Simulation summary

Formula, Space group, Functional, Result
BaP2TeS8, R-3, r2SCAN shifted to the HSE06 gap, static refractive index n(0) 3.08; optical dielectric constant 9.47; index of refraction at 589 nm 4.47; Δn(λ → ∞) 0.100; Δn(589 nm) 0.381; direct absorption edge (α = 1 μm⁻¹) 1.98 eV
cubic YMn3Al4O12, Im-3, r2SCAN+U, net magnetization 0.00 μB per atom
monoclinic MgNiIn, P2_1/m, r²SCAN, density of states at the Fermi energy 0.41 per eV per atom
tetragonal TlTiVO6, P4_2nm, r²SCAN, average Bader volume per Tl atom 14.8 Å3; average Bader volume per Ti atom 6.9 Å3; average Bader volume per V atom 6.3 Å3; average Bader volume per O atom 12.3 Å3